Formula  Symmetry  Case  Functional  Remark  Result
MnGa4  Im-3m  +4.5% shear strain between [110] and [001]  LDA  not the ground state  net magnetic moment μ 0.08 μ_B/atom
tetragonal CdBeSe2  No. 122  -  SOGGA  -  second-order elastic constant C13 52.90 GPa; second-order elastic constant C33 79.86 GPa; second-order elastic constant C44 37.69 GPa; Poisson's ratio (Hill) 0.310; longitudinal sound velocity vl (polycrystalline) 4.388 km s⁻¹; vt (polycrystal) 2.303 km s⁻¹
SrRu2Ga5  Immm  +4.5% shear strain between [010] and [100]  HISS  -  calculated energy band gap 0.00 eV
orthorhombic Ag5ZnLa4  No. 38  -  PBEsol+D3(BJ)  doubtful: it includes the strain energy of another functional's geometry  ΔEf -0.17 eV/atom
cubic Sc2GeTe4  No. 227  -  GAM  -  second-order elastic constant C44 8.45 GPa; Poisson's ratio (Hill) 0.380; longitudinal sound velocity vl (polycrystalline) 3.135 km s⁻¹; vt (polycrystal) 1.377 km s⁻¹; Debye characteristic temperature from elastic data 142.6 K
triclinic ordered SiS1.5Se0.5  No. 2  P-1 order with 50% unlike pairs  LDA  -  electron effective mass m* 0.89 m_e
rhombohedral ReB3  No. 166  -  r²SCAN  -  bulk modulus B 292 GPa
Mg6FeS6O2  I4/mmm  -  r²SCAN+rVV10  -  net magnetic moment μ 0.13 μ_B/atom
C18H12N4  P-1  -  SCC-DFTB+LJ (tight binding)  doubtful  hole effective mass mh* harmonically averaged over directions 3.161 m_e
trigonal Mo2HfO8  No. 164  -  HSE06+D3  -  calculated energy band gap 4.88 eV
MnFe3PtNi  Pmm2  -  rev-vdW-DF2  doubtful  density of states within about 0.2 eV of the Fermi energy 0.982 states/eV per atom; spin polarisation near the Fermi level -14.84 %; largest local spin magnetic moment μ_spin 2.553 μB
tetragonal Al2IrCoBe8  No. 115  +1% uniaxial strain along [100]  PBEsol  -  hole effective mass mh* harmonically averaged over directions 0.311 m_e; energy relative to the unstrained structure 1.123 meV/atom; tension-positive uniaxial stress 3.705 GPa